Simulation summary

Calculations on orthorhombic LaPbZr₂ in Cmcm, #63 with HSE06 yield a density of states within about 0.2 eV of the Fermi level of 0.600 states/eV per atom. With vdW-DF3-opt1, we obtain for tetragonal ordered SrRhGe₀.₅Si₀.₅ in P4mm, #99 (-3% biaxial strain in the (001) plane) a volume of 23.2 Å³ per atom. Calculations on monoclinic Ba₃Sn₄Zn₂ in C2/m, #12 (-1% biaxial strain in the (001) plane) with r2SCAN yield a density of states within about 0.2 eV of the Fermi level of 0.262 states/eV per atom, an energy relative to the unstrained cell of 1.959 meV/atom and a mean in-plane stress, positive in tension of -0.950 GPa. Calculations on cubic Rh₇Tl in Fm3̄m, #225 with PET-OMat-S (machine-learned potential) (remark: without LO-TO splitting) yield a highest zone-center phonon of 233 cm⁻¹.